We ran scalar-relativistic CCSD(T) on an isolated Si⁰–As⁰ atom pair (lowest-energy electronic solution found, vs. two non-interacting atoms) (remark: not checked against measurements) and found that its interaction energy (0.2 Å apart) is 8781.2 eV, its interaction energy (0.25 Å apart) is 5492.9 eV, its interaction energy (0.3 Å apart) is 3574.1 eV, its interaction energy (0.35 Å apart) is 2413.5 eV, its interaction energy (0.4 Å apart) is 1696.6 eV and its interaction energy (0.45 Å apart) is 1237.6 eV. We ran r²SCAN+rVV10 on a C atom (in C13H17HfO; bonded to 3 H and O) of reacted Hf(MeCp)2Me(OMe) (split into C13H17HfO (on Ru) and CH3 (on Ru)) on adsorbate-free Ru (0001) facet (θ = 0.63 nm⁻²) (remark: other products may be lower) and found that its shortest bond length C-H is 1.09 Å, its longest bond length C-H is 1.10 Å, its bond length C-O is 1.41 Å and its height above the adsorbate-free surface's top heavy atom is 3.0 Å. We ran scalar-relativistic PBE0 on an isolated pair of neutral Y and Hf atoms (lowest electronic state found, relative to the separate atoms) (remark: not checked against measurements) and found that its interaction energy (0.8 Å apart) is 574.2 eV, its interaction energy (0.9 Å apart) is 352.9 eV and its interaction energy (1 Å apart) is 220.5 eV. We ran ωB97X-D3(BJ) on gaseous RuF3⁺ (triplet, cation of: ruthenium trifluoride) (remark: a ground state's spin is unsure) and found that its zero-point energy is 0.168 eV. When gaseous Sn(acac)2 (name: bis(acetylacetonato)tin) is calculated with PBE0-D3(BJ)//ωB97X-D3(BJ) (remark: not checked against measurements), the vertical ionization energy is 8.17 eV, the adiabatic ionization energy is 7.33 eV, the adiabatic electron affinity is 0.43 eV and the anion vertical detachment energy is 1.02 eV. When W(110)-supported Ag4 cluster (lowest-lying isomer found, unreacted with the support) is calculated with RPBE (remark: the same calculation in r2SCAN+rVV10 missed its lab check), the binding energy per atom against isolated adatoms (positive if bound) is 0.01 eV, the energy to detach one atom as an isolated adatom is 0.03 eV, the energy per atom relative to the bulk metal is -0.31 eV, the binding energy per atom against free atoms (positive if bound) is 2.32 eV and the energy to split into adsorbed clusters of 2 and 2 atoms is -0.01 eV. We ran ωB97M-V//ωB97X-D3(BJ) on the gas-phase dissociative electron attachment e⁻ + SiFCl → SiCl⁻ + F (remark: not checked against measurements) and found that its thermochemical threshold energy at 0 K is 5.30 eV. When (1-ethyl-1,4-cyclohexadiene)(ethylbenzene)ruthenium adsorbed on a full inhibitor layer of butylphosphonic acid (bound by BuPO3H2 + OH* → PC4H10O3* + H2O; 3.4 per nm²), less one molecule per cell, on a-SiO2 (4.1 OH/nm²) (1.45 nm² supercell) is calculated with transition-state theory on r²SCAN+rVV10 (remark: not checked against measurements; one patch of a glass that a learned potential made; the slab has a lower form; with estimated vibrations), the Arrhenius activation energy of molecular desorption (250 °C) is 0.83 eV, the log10 of the prefactor of molecular desorption in s⁻¹ (250 °C) is 19.1, the log10 of the rate constant of molecular desorption in s⁻¹ (150 °C) is 9.2, the log10 of the rate constant of molecular desorption in s⁻¹ (250 °C) is 11.1 and the log10 of the rate constant of molecular desorption in s⁻¹ (350 °C) is 12.3. We ran r2SCAN on an In atom (neighbours O at 2.07, 2.07, 2.10, 2.13 and 2.30 Å; nearest metal Zn at 2.82 Å; 2.6 Å from the defect) at an O vacancy holding one H (charge 0; as H on metal; the missing O was bonded to 2 In, 1 Ga and 1 Zn; nearest metals Zn at 2.0 Å, Ga at 2.2 Å, In at 2.6 Å, In at 2.9 Å and Ga at 3.2 Å) in amorphous InGaZnO4 of low density (4.75 g/cm³) (remark: a learned potential made the glass; this form is never the stable one in HSE06) and found that its net s spin on the atom (in its PAW sphere) is 0.011 electrons, its net p spin on the atom (in its PAW sphere) is 0.006 electrons and its net d spin on the atom (in its PAW sphere) is 0.000 electrons. We ran r²SCAN+rVV10 with PBEsol's Born charges and ε∞ on Sc/V co-substituted anatase TiO2 with 1 Sc and 1 V on the Ti sublattice per 16 f.u. (lowest-energy arrangement identified, zero stress, space group P1, ideal anatase setting with a ≤ b, monodomain, clamped (constant-strain) response at 0 K) (remark: this method missed its lab check; the cell is polar, so this may be a frozen ferroelectric's response) and found that its lowest principal static permittivity is 27.5, its middle principal static permittivity is 52.6 and its highest principal static permittivity is 61.0. We ran r²SCAN ΔSCF on r²SCAN+rVV10 geometries on a C atom (in C5CrO5; bonded to Cr, and to 2 Ni and 2 Al of the surface) of reacted Cr(CO)6 (split into C5CrO5 (on Al and Ni) and CO (on Ni)) on bare NiAl(110) surface (θ = 1.08 nm⁻²) (remark: not checked against measurements; other products may be lower) and found that its core-level C 1s binding-energy shift (relative to C bonded to O and Cr in gaseous Cr(CO)6, after adding the adsorbate-free surface's work function) is -6.05 eV, its initial-state part of the C 1s shift (relative to C bonded to O and Cr in gaseous Cr(CO)6, after adding the adsorbate-free surface's work function) is -2.19 eV and its final-state (screening) part of the C 1s shift (relative to C bonded to O and Cr in gaseous Cr(CO)6, after adding the adsorbate-free surface's work function) is -3.86 eV. When Co substituting for Rh at the Σ3 (111)[1-10] symmetric tilt grain boundary in CsCl-type RhAl (one solute atom per 0.61 nm²) is calculated with r2SCAN (remark: not checked against measurements), the segregation energy from a substitutional site in bulk RhAl (negative if bound) (most stable site) is 0.09 eV. When the aqueous cleavage of the Si-Cl bond of Si(OSiH3)3-Cl (a cluster model of SiO2 with leftover Cl) by water (helped by HF) (3 extra explicit H2O, [etchant] = 1 M, associative pathway) is calculated with r²SCAN-D4/SMD//B3LYP-D4 (remark: this method missed its lab check), the Gibbs energy barrier at 25 °C (largest rise from the reactants or any minimum reached first) is 56.9 kJ/mol and the log10 of the Eyring rate per bond in s⁻¹ (25 °C, 1 mol/L of etchant) is 2.8. We ran transition-state theory on HSE06-D3(BJ)//r²SCAN+rVV10 on the reaction O-H* + Hf(NMe2)4 → O-Hf(NMe2)3* + HNMe2 (Hf(NMe2)4 = tetrakis(dimethylamido)hafnium) at a full inhibitor layer of bis(dimethylamino)dimethylsilane (bound by SiMe2(NMe2)2 + H* → SiC4H12N* + C2H7N; 2.3 per nm²) on hydroxylated monoclinic ZrO2(-111), with 4.5 bridging OH per nm² (1.33 nm² cell, gas at 10 Pa) (remark: not checked against measurements; from a constrained structure, not a true saddle; the reference layer relaxed to a lower form; with estimated vibrations) and found that its log10 of the rate constant of the reaction from the adsorbed state in s⁻¹ (250 °C) is -44.2. We ran r²SCAN+rVV10//rev-vdW-DF2 on WBr2* → WBr* + Br* on the Si-terminated tetragonal WSi2(112) surface (remark: this method puts whole depositions too far uphill) and found that its reaction energy (each species adsorbed separately) is -0.30 eV. We ran HSE06 (relaxed in HSE06) on interstitial H in amorphous Ga-Zn oxide (Ga:Zn = 1:5) (150-atom sample no. 3, Fermi level at the conduction band minimum, against ½H2) (remark: a learned potential made the glass; not checked against measurements) and found that its formation energy at the most stable site (charge +1) is -0.63 eV, its formation energy at the most stable site (charge -1, counting only the hydride at -1) is 0.43 eV and its formation energy at the most stable site (charge -1, as a hydroxyl beside two trapped electrons) is 0.20 eV. We ran r²SCAN + Boltzmann transport with electron-phonon scattering on MgAg2Zn (#225) (remark: this method missed its lab check on Hall coefficients for a constant mean free path) and found that its ordinary weak-field Hall coefficient at 295 K (negative if electron-like) is 0.281 ×10⁻¹⁰ m³/C and its phonon-limited Hall mobility at 295 K is 5.9 cm²/(V s). When rutile-phase TiO2 ((111) film strained 50% of the way to the lattice of SnO2, space group Cc, the ideal rutile cell's axes a ≤ b) is calculated with PBEsol (remark: not checked against measurements; the cell is polar, so this may be a frozen ferroelectric's response; undoped rutile TiO2 comes out much too soft), the ionic polarization from formal charges is 20.4 μC/cm². When substitutional Cl in C (#227) (net charge +2, 1 unpaired e⁻, 1E20 defects/cc, free-carrier scattering omitted) is calculated with HSE06 (partly with r²SCAN force constants) + T-matrix and Boltzmann transport (remark: the same calculation in r2SCAN missed its lab check on dopants that give free carriers; leaves out scattering by the defect's spin or reorientation; from a small supercell, whose images affect the defect strongly; the force constants are rough), the reduction of the lattice thermal conductivity at 300 K is 77 % and the added thermal resistivity at 300 K is 1.3 m K/kW. We ran harmonic transition-state theory on r²SCAN+rVV10//rev-vdW-DF2 on HCO(a) → CO(a) + H(a) on IrAl(110)-Al/Ir (remark: the same calculation in rev-vdW-DF2 missed its lab check on barriers) and found that its log10 of the forward rate constant in s⁻¹ (200 °C) is 4.9, its log10 of the forward rate constant in s⁻¹ (300 °C) is 6.4, its log10 of the forward rate constant in s⁻¹ (400 °C) is 7.5 and its log10 of the backward rate constant in s⁻¹ (300 °C, per site at unit coverages) is -7.0. We ran PBEsol on HSE06 geometries on P incorporated on the N sublattice in AlN (charge +3, spin 1/2, about C1 symmetry, nucleus: Al with 4 N at 1.87 to 1.91 Å, 4.98 Å from the atom with the most spin) (remark: a lower, rearranged state exists; the sign means little, as η is near 1) and found that its quadrupole coupling eQVzz/h of ²⁷Al is 3.34 MHz. We ran HSE06 on a Ni interstitial defect in 4H-SiC (4H polytype, charge +2, spin 1, about C3v symmetry, nucleus: C with 4 Si at 1.91 to 1.95 Å and 1 Ni at 2.26 Å, 2.26 Å from the atom with the most spin, mean of 3 alike) and found that its isotropic ¹³C hyperfine coupling a is 22.1 MHz, its axial ¹³C hyperfine coupling b (A∥ = a + 2b) is 5.37 MHz, its net spin on the atom (in its Voronoi cell) is 0.084 electrons, its net s spin on the atom (in its PAW sphere) is 0.008 electrons and its net p spin on the atom (in its PAW sphere) is 0.047 electrons. When the polar Pca2₁ phase of ZrO2 with 6.25 cat.% Al and compensating vacancies on 1.56% of O sites (at zero stress, one Zr30Al2O63 SQS realization, spatially uniform switching, roles of polar and spacer layers exchanged) is calculated with r²SCAN+rVV10 (remark: not checked against measurements), the switching barrier is 26.4 meV per formula unit, the energy of the reversed state relative to the start, with the dopants left in place is 23.5 meV per formula unit and the spontaneous polarization (half the charge switched along c) is 38.9 μC/cm². We ran r²SCAN+rVV10 on O-doped wurtzite Al0.75Sc0.25N with O on 12.5% of anion sites and charge-compensating vacancies on 4.17% of cation sites (σ = 0, single SQS configuration, Al34Sc12N42O6) and found that its volume per cation site is 22.44 Å³, its c/a ratio is 1.540 and its mean internal parameter u is 0.3958.